Simulation summary

| crystal | space group | method | net magnetization [Bohr magnetons per atom] |
|---|---|---|---|
| MoSb<sub>2</sub>O<sub>6</sub> | No. 42 | r2SCAN+U | 0.00 |